DFT results

vdW-DF2 predicts that HfZrN2 (hafnium zirconium nitride) (space group R-3m, #166) has a near-Fermi-level density of states (DOS, window half-width ≈ 0.2 eV) of 0.319 states/eV per atom and a mean carrier speed at the Fermi energy of 8.166 10⁵ m/s.
PET-OMat-S (machine-learned potential) gives 2H-cuprous aluminate (space group P63/mmc, #194) (+1.6% uniaxial strain along [11-20]) a strain-induced change in total energy of 1.948 meV/atom and a σ (uniaxial, tension positive) of 3.781 GPa.